[rev-vdW-DF2] Mo(CH3C(CH2)(CH3)N) adsorbed on Si-terminated tetragonal MoSi2(112): shortest interfacial Mo–Si bond, adsorbate Mo to surface Si = 2.48 Å, nearest-neighbor distance from adsorbate Mo to surface Mo = 3.15 Å, shortest interfacial C–Si bond, adsorbate C to surface Si = 1.93 Å, maximum C-C bond length within the adsorbate = 1.57 Å, Mo–N bond length in the adsorbate = 1.78 Å, C–N bond length in the adsorbate = 1.44 Å